First-principles data

HSEsol predicts that WYN₃ in C2/c, #15 has a calculated smallest valence-to-conduction band gap at the same k-point of 3.481 eV.

PBEsol predicts that V₃Sc₂O₈ in C2/m, #12 has a mean density of states in a window of roughly ±0.4 eV centred on E_F of 0.477 states/eV per atom, a spin polarisation near the Fermi level of 70.36 % and a largest atomic spin magnetic moment of 1.574 Bohr magnetons.

r2SCAN gives an aluminum substitutional on platinum (next to 6 S) in a sheet of Pt₃SeS₅ (1-in-9 replacement) (remark: doubtful) a WF of 6.32 eV.

PBEsol gives ordered Mg₀.₂Cd₀.₈S in I4̄m2, #119 a harmonic mean of the directional hole effective masses of 0.381 m_0, a Hill-averaged shear modulus G_H of 17.66 GPa, an aggregate Young's modulus Y (VRH) of 48.28 GPa, a single-crystal elastic constant C11 of 90.55 GPa and a single-crystal elastic constant C12 of 38.01 GPa.

r2SCAN predicts that Co substituting for Al in RuAl2 in I4/mmm (1 in 32) (remark: doubtful: the moment doesn't fit the electron count, so bands are partly filled on this k-mesh) has a net spin magnetisation per cell of 0.694 Bohr magnetons and a largest atomic spin magnetic moment of 1.459 Bohr magnetons.

PBEsol gives Sc substituting for Mo in MoN in P3m1 (1 in 18) a mean density of states in a window of roughly ±0.4 eV centred on E_F of 0.508 states/eV per atom.

PBEsol predicts that CuBaAs in P6₃/mmc, #194 has a mean density of states in a window of roughly ±0.4 eV centred on E_F of 0.182 states/eV per atom.

vdW-DF2 predicts that Ta substituting for V (site 2 of 3) in V5S8 in C2/m (1 in 10) (remark: doubtful: the cells may be in different spin or electronic states, so their differences needn't come from the stated change) has a net spin magnetisation per cell of 14.94 Bohr magnetons.